TaS2H in R3m, no. 160
functional: HSE06+D3
computed Eg: 2.82 eV

Rb4CuSi2O7 in P-1, no. 2, neutral vacancy on the oxygen sublattice (site 4 of 4), 28-atom supercell
functional: PBEsol+DMFT
long-time d-shell moment in the paramagnet (maximum over sites): 0.858 μB
largest instantaneous d-shell magnetic moment: 0.948 μB